Formula & Symmetry & Case & Functional & Remark & Binding energy of interstitial nitrogen to the vacancy excluding ZPE (positive for attraction) [eV] & N–vacancy binding energy (relative to interstitial N, positive for attraction, with r2SCAN ZPE correction) [eV] \\
\hline
Ti2AlC & P63/mmc & N trapped at a vacancy of Al, N next to 2 Al and 2 Ti & RPBE on rescaled r2SCAN geometries & not checked against measurements & 0.17 & 0.19 \\